Simulation summary

| crystal | space group | lab value | theory | calculated bandgap [eV] |
|---|---|---|---|---|
| zinc blende cadmium(II) selenide | #216 | band gap = 1.7 eV (zincblende, 300 K) | HSE06 | 1.5 |
| Ag2GaAlSe4 | #82 | - | HSE06 | 1.8 |